Computed values

According to PET-OMat-S (machine-learned potential), PtSeTe in C2/m has a lowest optical phonon at the zone centre (negative if imaginary) of 74.95 cm⁻¹.